{"compound": "CuZr2Hf", "space_group": "P4/mmm", "system": "(110) face, thickness t = 11.1 Å", "method": "DFT-HSE06", "DOS within ~0.2 eV of EF [states/eV per atom]": 0.920}